With r²SCAN, we obtain for the orthorhombic TaNiB(111) surface (No. 63) (remark: on (111), C next to Ta, H to B and Ta) a r²SCAN barrier height ΔE‡ for dissociating adsorbed CH<sub>4</sub> of 0.77 eV, a r²SCAN barrier height E<sub>b</sub> for dissociative chemisorption of gaseous CH<sub>4</sub> of 0.47 eV, a r2SCAN dissociative adsorption energy of CH<sub>4</sub> (adjacent fragments) of -0.24 eV and a TS energy for CH<sub>4</sub> bond scission calculated with the r2SCAN meta-GGA of 0.47 eV.